Calculated properties

Compound & System & Method & Remark & Result \\
\hline
C-for-Si substitution in the near-interface region of SiO₂ on polar-oriented 4H-SiC & 0.8 Å into the 4H-SiC from interface 1, the Si face, (0001), of 4H-SiC against SiO2, at a site bonded to 3 C + 1 O & r2SCAN & one site in one model; a metastable level in HSE06; includes a wider rearrangement of the stack; its depth differs with its charge; the same calculation in HSE06 missed its lab check & +2/+1 trap level above the valence band edge of 4H-SiC 0.36 eV; +1/0 trap level above the valence band edge of 4H-SiC 0.00 eV \\
a Si dangling bond (backed by three C) with N in place of the Si near the interface of Al2O3 on 4H-SiC(0001) & 0.9 Å into the 4H-SiC from interface 1, the Si face, (0001), of 4H-SiC against Al2O3 & r2SCAN & one site in one model; one charge is only metastable; the same calculation in HSE06 missed its lab check & +2/+1 trap level above the valence band edge of 4H-SiC -0.43 eV; -1/-2 trap level above the valence band edge of 4H-SiC 2.65 eV \\